## underdense amorphous InGaZnO$_{4}$ of density 5.53 g/cm³, O atom (bonded to 1 In and 2 Ga; 3.48 Å from the defect) at an O vacancy holding two H (charge +2; as one H on metal and a hydroxyl; the missing O was bonded to 2 In and 1 Zn; nearest metals In at 2.1 Å, In at 2.1 Å, Zn at 2.6 Å, Zn at 3.6 Å and Zn at 3.6 Å)
r2SCAN meta-GGA results
remark: not checked against measurements; a learned potential made the glass; without the cell's charged background, about 0.2 eV higher per unit of positive charge; with the core hole its sign may differ
initial-state O 1s core-level binding energy shift relative to the O average in the defect-free film: -0.04 eV
O 1s BE shift (initial state only, same atom, defective minus pristine): 0.04 eV